* AlGa₃P₂Sb₂ (Amm2): PBE+D3(BJ) calculated lowest direct bandgap 0.312 eV
* CdO₃Se (Pnma), +2.4% equibiaxial strain in (010), other strain components zero: PBE calculated lowest direct bandgap 3.381 eV
* InAl3Sb4 (R3m): LDA calculated lowest direct bandgap 0.869 eV
* ordered AlAs₀.₅Sb₀.₅ (P3m1): PBE0 calculated lowest direct bandgap 1.618 eV
* Mg2Cd2Te3Se (C2), -1% biaxial strain in the (001) plane: HSE06@PBE calculated lowest direct bandgap 2.201 eV
* Ga₂HgS₄ (I4̄), at the lattice parameters of HgGa₂Se₄: GW (G0W0 from PBE) calculated lowest direct bandgap 2.142 eV; vs measured: unstrained Ga2HgS4 (thiogallate, I-4): smallest direct gap 2.84 eV (300 K, optical)
* Al₃As₄Ga₂P (R3m): PBE+D3(BJ) calculated lowest direct bandgap 1.183 eV
* t-BaF₄Sn: LDA calculated lowest direct bandgap 3.461 eV